Computed values

Task: estimate the SOGGA result for the (010) facet of lapieite (CuNiSbS₃) (d_slab = 11.1 Å) (remark: doubtful: it includes the strain energy of another functional's geometry).
Answer: surface energy γ 0.72 J/m2

Q: What does DFT (PBEsol) give for MgSnZn2O4 [Cm] (remark: doubtful)?
A: The hole effective mass (harmonic mean over directions) is 2.016 m0.

Q: What does DFT (r2SCAN) give for the (110) facet of CrAl [Imma, No. 74] (d_slab = 3.7 Å)?
A: The electronic density of states near the Fermi level (within about 0.2 eV) is 0.725 states/eV per atom.

Task: estimate the DFT (r2SCAN) result for Pd₃Cu₅ [Cmmm, No. 65].
Answer: a 6.965 Å, unit-cell edge length b 7.685 Å and length of lattice vector c 3.842 Å

Q: What does PET-OMat-S+D3(BJ) (machine-learned potential) give for a sheet of TiSn₃S₃Se₅ [Pm, No. 6] (layer count 1)?
A: The energy of cleavage is 0.36 J/m2.

Q: What does DFT (r2SCAN) give for a neutral Ga vacancy (site 3 of 3) in Ni4AuGa3 [P4/mmm] (32-atom cell)?
A: The mean outward displacement of first-shell atoms from the defect site is -0.011 Å and the largest atomic shift in the host crystal is 0.079 Å.

Q: What does r2SCAN+rVV10 give for the (100) facet of LiAgMoO₄ [I4̄, No. 82] (d_slab = 12.6 Å)?
A: The ionization potential (IP) is 7.12 eV.

Q: What does BEEF-vdW give for In_Al in Sc₉ZrAl₂ [P4/mmm, No. 123] (1 out of 4)?
A: The substitution energy is -0.05 eV.

Task: estimate the DFT (r2SCAN) result for Fe substituting for Co in CaCo2BP [I4mm] (1 in 10).
Answer: a 3.611 Å, length of lattice vector c 10.30 Å, average distance from the dopant site to its 4 nearest neighbors 2.056 Å and change in cell volume per atom 0.019 %

Task: estimate the MS-PBEl result for the (101̄0) facet of HfNb₂C₃ [P3̄m1, No. 164] (d_slab = 5.5 Å) (remark: doubtful: it includes the strain energy of another functional's geometry).
Answer: surface energy γ 3.57 J/m2

Task: estimate the hybrid DFT (HSE06) result for the (100) facet of Na₂HgSnSe₄ [I4̄, No. 82] (d_slab = 16.8 Å).
Answer: surface energy γ 0.22 J/m2

Q: What does PET-OMAD-S (machine-learned potential) give for Vac_N (q = 0) (site 3 of 4) in ordered Hf₀.₇₅Zr₀.₂₅N [R3m, No. 160] (32-atom supercell, referenced to the pure elements)?
A: The defect formation enthalpy ΔHf is 3.77 eV.

Q: What does DFT (r2SCAN) give for the (010) facet of SiGe₂N₄ [P2₁/m, No. 11] (d_slab = 4.5 Å)?
A: The ionization potential (IP) is 6.19 eV.

Q: What does DFT (PBEsol) give for ordered InP₀.₈Sb₀.₂ [Imm2, No. 44]?
A: The lowest optical phonon frequency at Γ (imaginary shown as negative) is 40.01 cm-1.

Q: What does DFT (PBEsol) give for the (100) surface of RuCoSi2 [P21] (9.1 Å film)?
A: The average nearest-neighbor distance is 2.301 Å, the geometric slab thickness excluding atomic radii is 7.937 Å and the shortest interatomic distance d_min is 2.282 Å.

Task: estimate the N12-SX result for Pb₂CdTe₃ [P3̄m1, No. 164].
Answer: calculated direct band gap 1.283 eV

Task: estimate the SevenNet-0 (machine-learned potential) result for Mo_Ti (6-fold site) in Ti₃Fe₄P₄ [Immm, No. 71] (1 out of 9).
Answer: substitution energy 1.55 eV

Q: What does DFT (r2SCAN) give for the (110) surface of Ti3Cu2 [I4/mmm] (4.3 Å film)?
A: The electronic density of states near the Fermi level (within about 0.2 eV) is 0.854 states/eV per atom.

Task: estimate the hybrid DFT (HSE06) result for Be substituting for Si (4-fold site) in BaSi4O9 [P-6c2] (1 in 8).
Answer: a 6.530 Å, length of lattice vector c 9.348 Å, average distance from the dopant site to its 4 nearest neighbors 1.634 Å and change in cell volume per atom 0.168 %

Task: estimate the DFT (PBEsol) result for AgZnGa [P3m1, No. 156].
Answer: electronic density of states near the Fermi level (within about 0.2 eV) 0.318 states/eV per atom and mean magnitude of the group velocity on the Fermi surface 10.15 10⁵ m/s

Q: What does DFT (r2SCAN) give for the (010) facet of nickel(II) metavanadate (NiV₂O₆) [Amm2, No. 38] (d_slab = 5.3 Å)?
A: The surface energy γ is 0.47 J/m2.

Task: estimate the DFT (LDA) result for O_F (site 3 of 3) in Ge₂SnF₈ [C2/m, No. 12] (1 out of 24).
Answer: calculated largest spacing between adjacent energy levels near the Fermi level 1.723 eV and calculated energy separation between the highest filled and lowest empty states 0.338 eV

Q: What does hybrid DFT (HSE06) give for the (110) facet of Pd₂Au₆Al [C2/m, No. 12] (d_slab = 8.7 Å) (remark: doubtful: it includes the strain energy of another functional's geometry)?
A: The surface energy γ is 1.16 J/m2.

Q: What does DFT (r2SCAN) give for the (100) facet of SrAu₂Al₂ [P4/nmm, No. 129] (d_slab = 6.7 Å)?
A: The E_vac − EF is 3.54 eV.